In3AgAs2S2 (space group No. 115), (001) face by r²SCAN+rVV10 -> surface energy 0.37 J/m2
α-As4S4 by r²SCAN+rVV10 -> energy of formation -0.14 eV/atom; vs expt.: formation enthalpy = -31.8 kJ/mol for AsS (α, realgar, 298.15 K)
Ti6Na2O13 (space group No. 12) by the study of doping limits (r²SCAN, against HSE06's band edges) -> n-type doping limit below the conduction-band bottom 0.27 eV, p-type doping limit above the valence-band top 2.11 eV, lower doping limit 0.27 eV
ZnMg8N6 (space group No. 21), (041) face by DFT-r2SCAN (remark: may be polar) -> surface energy 0.90 J/m2